Computed values

In experiments on H3 In1 O3 (cubic, Im-3), the density is 4.4 g/cm³ (298 K). At the r²SCAN+rVV10 level, H3 In1 O3 (P31m, No. 157) shows a density of 4.01 g/cm³, an energy above competing phases of 71 meV/atom and a cohesive energy of 3.94 eV/atom.